First-principles data

Li4Br3Cl [Pm-3m] was studied in HSEsol, where its calculated band gap E_g equals 6.29 eV.
A sheet of PbO (on the lattice of SnO) was studied in DFT (PBEsol), where its IP equals 5.10 eV.